Calculated properties

bare (0001) surface of α-Al2O3, surface Al atom (bonded to 3 O, and to N of the adsorbate; 0.4 Å above the adsorbate-free surface's top heavy atom) beside intact adsorbed SiMe3(NMe2), adsorbed at an areal density of 0.73/nm²; PBEsol ΔSCF on r²SCAN+rVV10 geometries (remark: its lab check passed, but had no case like this); ΔBE(Al 2p3/2) vs. the substrate peak: -0.44 eV